According to the study of adsorption in BEEF-vdW (on RPBE's structures), a (11-20)-oriented surface of Hf6NiGa2 in P-62m, #189 has a BEEF-vdW ensemble uncertainty in the H adsorption energy of 0.06 eV, a BEEF-vdW ensemble uncertainty in the Cl adsorption energy of 0.18 eV and a BEEF-vdW ensemble standard deviation of E_ads(H) − E_ads(Cl) of 0.14 eV.